DFT results

When ordered Ta0.5Nb0.5N [P-6m2, #187] is calculated with PBE, the elastic constant C44 is 224.7 GPa.
When GaAlNP [P3m1] is calculated with LDA (remark: doubtful), the elastic constant C44 is 58.28 GPa, the polycrystalline Poisson's ratio ν (Hill average) is 0.300, the longitudinal sound velocity vl (polycrystalline) is 7.087 km s⁻¹, the polycrystalline shear wave velocity is 3.790 km s⁻¹ and the Debye temperature ΘD from the average sound velocity is 515.2 K.
We ran MACE-MPA-0 (machine-learned potential) on GeMg2O6Si [R3, #146] and found that its elastic constant C44 is 85.19 GPa, its highest Γ-point phonon frequency of the simulation cell is 712.5 1/cm, its polycrystalline Poisson's ratio ν (Hill average) is 0.250, its longitudinal sound velocity vl (polycrystalline) is 8.613 km s⁻¹, its polycrystalline shear wave velocity is 4.975 km s⁻¹ and its Debye temperature ΘD from the average sound velocity is 775.0 K.
We ran r²SCAN on lonsdaleite (C) [P6_3/mmc, #194] and found that its elastic constant C44 is 486.1 GPa, its polycrystalline Poisson's ratio ν (Hill average) is 0.064, its longitudinal sound velocity vl (polycrystalline) is 18.39 km s⁻¹, its polycrystalline shear wave velocity is 12.55 km s⁻¹ and its Debye temperature ΘD from the average sound velocity is 2283 K. In experiments on C (diamond, Fd-3m), the Poisson's ratio is 0.07 (CVD), the longitudinal speed of sound is 18350 m/s (293 K), the transverse speed of sound is 12.8 km/s and the Debye temperature is 2240 K (from elastic constants).
We ran PET-MAD-S 1.6+D3(BJ) (machine-learned potential) on GaAl4P4As [R3m] and found that its elastic constant C44 is 41.30 GPa, its polycrystalline Poisson's ratio ν (Hill average) is 0.254, its HV (empirical estimate) is 7.061 GPa, its longitudinal sound velocity vl (polycrystalline) is 6.840 km s⁻¹, its polycrystalline shear wave velocity is 3.928 km s⁻¹ and its Debye temperature ΘD from the average sound velocity is 473.6 K.
When GaInS3 [R-3, #148] is calculated with PET-MAD-S 1.6 (machine-learned potential), the elastic constant C44 is 19.49 GPa, the highest Γ-point phonon frequency of the simulation cell is 363.9 1/cm, the polycrystalline Poisson's ratio ν (Hill average) is 0.359, the longitudinal sound velocity vl (polycrystalline) is 5.192 km s⁻¹, the polycrystalline shear wave velocity is 2.436 km s⁻¹ and the Debye temperature ΘD from the average sound velocity is 300.0 K.
When CN2ScZr2 [P3m1, #156] is calculated with PET-MAD-S 1.6 (machine-learned potential), the elastic constant C44 is 150.9 GPa and the polycrystalline Poisson's ratio ν (Hill average) is 0.201.
We ran SevenNet-0 (machine-learned potential) on F6K2Ti [P-3m1, #164] and found that its elastic constant C44 is 4.32 GPa, its polycrystalline Poisson's ratio ν (Hill average) is 0.349, its longitudinal sound velocity vl (polycrystalline) is 3.683 km s⁻¹, its polycrystalline shear wave velocity is 1.773 km s⁻¹ and its Debye temperature ΘD from the average sound velocity is 237.4 K.
We ran SevenNet-0 (machine-learned potential) on LiNaNbO6Ta [R3, #146] and found that its elastic constant C44 is 42.15 GPa, its highest Γ-point phonon frequency of the simulation cell is 886.8 1/cm, its energy of mixing ΔE_mix (reference states: Li2TaNbO6 and Na2TaNbO6, both in space group R3) is 14.35 meV atom⁻¹, its polycrystalline Poisson's ratio ν (Hill average) is 0.281, its longitudinal sound velocity vl (polycrystalline) is 5.400 km s⁻¹ and its polycrystalline shear wave velocity is 2.982 km s⁻¹.
We ran PET-OMAD-S (machine-learned potential) on Al2NP [P3m1, #156] and found that its elastic constant C44 is 35.25 GPa.
When PtS [P42/mmc] is calculated with PET-OMat-S (machine-learned potential), the elastic constant C44 is 31.94 GPa, the polycrystalline Poisson's ratio ν (Hill average) is 0.363, the longitudinal sound velocity vl (polycrystalline) is 3.990 km s⁻¹, the polycrystalline shear wave velocity is 1.852 km s⁻¹ and the Debye temperature ΘD from the average sound velocity is 232.6 K.
When PbSSnTe [R3m, #160] is calculated with PET-OMat-S (machine-learned potential) (remark: doubtful: the cell is unstable against strain in DFT), the elastic constant C44 is 11.26 GPa, the polycrystalline Poisson's ratio ν (Hill average) is 0.339, the longitudinal sound velocity vl (polycrystalline) is 2.740 km s⁻¹, the polycrystalline shear wave velocity is 1.354 km s⁻¹ and the Debye temperature ΘD from the average sound velocity is 145.7 K.
We ran MEAM (force field) on FePd [R-3m, #166] and found that its elastic constant C44 is 30.84 GPa, its polycrystalline Poisson's ratio ν (Hill average) is 0.372, its longitudinal sound velocity vl (polycrystalline) is 4.863 km s⁻¹, its polycrystalline shear wave velocity is 2.198 km s⁻¹ and its Debye temperature ΘD from the average sound velocity is 308.5 K.
We ran PET-OMat-S (machine-learned potential) on ordered W0.5Mo0.5N [P3m1, #156] and found that its elastic constant C44 is 209.2 GPa and its polycrystalline Poisson's ratio ν (Hill average) is 0.264.
When Al3CuNiPt [R3m, #160] is calculated with PET-OMat-S (machine-learned potential), the elastic constant C44 is 15.09 GPa and the polycrystalline Poisson's ratio ν (Hill average) is 0.426.
When BaO9Sn3Sr2 [P-3m1, #164] is calculated with rigid-ion Morse (force field), the elastic constant C44 is 92.20 GPa, the highest Γ-point phonon frequency of the simulation cell is 828.9 1/cm, the polycrystalline Poisson's ratio ν (Hill average) is 0.251, the longitudinal sound velocity vl (polycrystalline) is 6.490 km s⁻¹, the polycrystalline shear wave velocity is 3.740 km s⁻¹ and the Debye temperature ΘD from the average sound velocity is 517.2 K.